DFT results

| compound | functional | energy difference ΔE with respect to the starting configuration [eV] |
|---|---|---|
| Si: silicon with 2 B and 1 Pt added, and 1 Si removed, in charge state −2, structure 46be5a | PBEsol | -1.19 |